Computed values

Compound; Space group; System; Theory; Remark; Result
BaPdSi3; No. 107; r2SCAN-relaxed structure; LAK; -; average carrier speed at the Fermi level 7.92 ×10⁵ m/s
gas-phase ion-pair formation e⁻ + HNsBu2 → CH3CH2CHNHCH(CH3)CH2CH3⁺ + CH3⁻ + e⁻; -; parent molecule: di-sec-butylamine; B2GP-PLYP-D3(BJ)//ωB97X-D3(BJ); not checked against measurements; thermochemical onset at 0 K 8.26 eV